First-principles data

* TaCr3VN5 [Cm], +3.6% uniaxial strain along [010]: MACE-MPA-0 (machine-learned potential) volume 9 Å3/atom
* tetragonal HfGeO4 [No. 125]: MACE-MPA-0 (machine-learned potential) Hill shear modulus 79.01 GPa, Hill-averaged Young's modulus 212.6 GPa, VRH Poisson's ratio 0.346, longitudinal sound velocity vl (polycrystalline) 6.321 km/s, transverse wave speed cT in a polycrystalline solid 3.070 km/s, Debye temperature from elastic wave velocities 470.5 K
* trigonal GeSi4C4Sn [No. 156], 6 GPa: rev-vdW-DF2 electronic density of states near the Fermi level (within about 0.2 eV) 0.193 states/eV per atom
* AgAlSeS [I212121]: DFT-LDA CBM effective mass 0.16 mₑ